Simulation summary

- HoClF2 (P42/mnm): HSE (remark: 4f levels left out) theoretical E_gap 7.20 eV
- cesium magnesium scandium selenide (CsMgScSe3) (Cmcm): HSE theoretical E_gap 2.79 eV